Calculated properties

| formula | space group | case | functional | remark | result |
|---|---|---|---|---|---|
| LiSc$_{2}$Cr$_{3}$O$_{6}$(CO$_{3}$)$_{2}$ | R$\bar{3}$ | - | DFT (r2SCAN) | the magnetic order is undecided | largest atom-resolved magnetic moment 2.34 Bohr magnetons; saturation magnetization 0.17 T; magnetic energy difference ΔE = E$_{other}$ − E$_{FM}$ (lowest-energy other order) -93.2 meV per magnetic atom |
| Al$_{4}$Si$_{4}$C$_{7}$ | R$\bar{3}$m | (0001) slab | DFT (r2SCAN) | - | ionisation energy 3.45 eV |
| Ag6Cu2F32K5Tb | #5 | - | G0W0@r2SCAN | 4f levels left out | minimum direct G0W0 band gap (r2SCAN starting point) 5.60 eV; offset of the smallest direct gap above the band gap in G0W0 starting from r2SCAN 0.02 eV |
| Fe3Co | R-3m | - | DFT (r2SCAN) | - | volume per atom 11.5 Å^3/atom |
| GaTiO$_{3}$ | Pbca | - | r2SCAN+U | - | ΔE$_{f}$ -2.70 eV atom⁻¹ |
| barium monoferrite | P6$_{3}$ | - | DFT (r2SCAN) | - | G 29 GPa; tensile modulus 77 GPa |
| ScNi$_{4}$P$_{2}$ | Cmmm | - | DFT (r2SCAN) | - | mass density 6.65 g/cm³; ΔE vs. competing phases 132 meV atom⁻¹; cohesive energy 4.92 eV atom⁻¹; density of states at the Fermi energy 0.61 per eV per atom |
| Bi$_{2}$TeSe$_{6}$ | C2 | - | r2SCAN+rVV10 | - | ΔE$_{f}$ -0.24 eV atom⁻¹ |